Simulation summary

At the rev-vdW-DF2 level, XeF2 adsorbate on a clean RuAl(110) substrate (coverage 1.00 per nm², reacted: split into Xe (on Ru), F (on Al) and F (on Al and Ru), 2 Xe-F bonds opened) shows a shortest interfacial F-Al bond, adsorbate F to substrate Al of 1.77 Å. According to r2SCAN+rVV10, F2 adsorbate on a clean NiAl(110) substrate (coverage 1.08 per nm², reacted: split into 2 × F (on Al), 1 F-F bond opened) has a shortest interfacial F-Al bond, adsorbate F to substrate Al of 1.86 Å. According to r2SCAN+rVV10, CH2F2/α-Al2O3(0001) (clean surface) (coverage 0.73 per nm², intact) has a shortest interfacial F-Al bond, adsorbate F to substrate Al of 1.91 Å, a largest C-F bond length change upon adsorption of 0.107 Å and a largest C-H bond length change upon adsorption of -0.005 Å.